Computed values

We ran r2SCAN+U on Al3VO6 (space group P-1) and found that its G is 132 GPa and its modulus of elasticity is 337 GPa.
When NbNiBa<sub>2</sub>O<sub>6</sub> (space group Fm-3m) is calculated with r2SCAN+U (remark: the magnetic order is undecided), the magnetic moment is 0.1 μ_B/atom.
We ran HSE06 on Pb2Si15O32 (space group P1) and found that its theoretical minimum direct band gap is 5.32 eV and its theoretical band gap with SOC is 5.07 eV.
When the (001) surface of GaW<sub>4</sub>B<sub>4</sub> (space group Immm) is calculated with PBEsol, the specific surface energy is 1.4 J m⁻².
We ran r2SCAN on Bi4Au2O9 (space group P-421c) and found that its G is 28 GPa and its modulus of elasticity is 72 GPa.
When Au<sub>3</sub>Cu<sub>2</sub>Ba (space group P6/mmm) is calculated with r2SCAN, the formation energy from the elements is -0.4 eV/atom.
We ran r2SCAN on the (10-1) surface of Ac<sub>3</sub>GeS<sub>2</sub> (space group C2/c) and found that its vacuum work function is 2.5 eV.
We ran HSE06 on Ba<sub>6</sub>Sb<sub>2</sub>Te<sub>3</sub> (space group R-3c) and found that its theoretical minimum direct band gap is 1.35 eV and its theoretical band gap with SOC is 1.24 eV.
We ran r2SCAN on TiW4C5 (space group R-3m) and found that its G is 274 GPa and its modulus of elasticity is 661 GPa.
We ran r2SCAN on the (100) surface of CuZrSb (space group F-43m) and found that its specific surface energy is 0.4 J m⁻².
We ran vdW-DF3-opt2 on galena (PbS) and found that its formation energy from the elements is -0.6 eV/atom. In the lab, it shows a formation enthalpy of -100.4 kJ/mol, or -0.5203 eV/atom (298 K).
When W<sub>2</sub>Rb<sub>3</sub>O<sub>8</sub> (space group C2/m) is calculated with r2SCAN, the atomic volume is 19 Å^3/atom.